Computed values

am-InGaZnO₄, Zn atom (bonded to 4 O; 3.82 Å from the defect) at an O vacancy (charge +2; the missing O was bonded to 1 In, 1 Ga and 1 Zn; nearest metals Zn at 2.0 Å, Ga at 2.3 Å, In at 2.5 Å, Ga at 3.1 Å and Ga at 3.3 Å) by LAK on r2SCAN geometries (remark: such values missed their lab check; a learned potential made the glass) -> ⁶⁷Zn C_Q -10.4 MHz